Calculated properties

DFT (PBEsol) predicts that VMo2Si2C5 in P3m1 has a reflectance at 589 nm of 35.86 %, a refractive index at 589 nm of 2.579, an extinction coefficient at 589 nm of 1.809, a refractive index at 193 nm of 1.828 and an extinction coefficient at 193 nm of 1.763.